[DFT-LDA] LaFeO3 (space group Pm-3m): net moment = 0.51 μB/atom; vs lab value: LaFeO3 (orthorhombic perovskite, Pnma): saturation moment per atom 0.0088 μB (single crystal, in a saturating field, weak ferromagnetic moment of canted antiferromagnet)
[revTPSS] Pb2FeTaO6 (lead ferrotantalate) (space group Fm-3m, cubic), moments aligned ferromagnetically: net moment = 0.50 μB/atom
[GGA-PBE] HfCr2N3 (space group I4/mmm, tetragonal): net moment = 0.90 μB/atom
[rev-vdW-DF2] Mn2PBr (space group R3m), at 3 GPa: net moment = 0.48 μB/atom